DFT results

* LiCoF4 (space group P21/c), (010) surface, 4.8 Å film: r2SCAN (remark: not the ground state) ⟨d_NN⟩ 1.824 Å, vertical distance between the film's topmost and bottommost nuclei 4.263 Å, separation of the closest pair of atoms 1.775 Å
* α-Zr (space group P63/mmc), (10-10) surface, 13.8 Å film: PBEsol ⟨d_NN⟩ 3.097 Å, vertical distance between the film's topmost and bottommost nuclei 11.73 Å, separation of the closest pair of atoms 3.057 Å
* monoclinic Cl2I2MnPb (space group P2/m, #10), 2D sheet, 1L nanosheet: PBE+D3(BJ) ⟨d_NN⟩ 2.752 Å, thickness excluding van der Waals radii 3.912 Å, unit cell dimension a 4.022 Å, length of lattice vector b 7.325 Å
* BiSbTe3 (space group P2/m), sheet, 1 layer: r²SCAN+D3(BJ) ⟨d_NN⟩ 3.039 Å, thickness excluding van der Waals radii 7.503 Å, unit cell dimension a 4.314 Å, length of lattice vector b 7.493 Å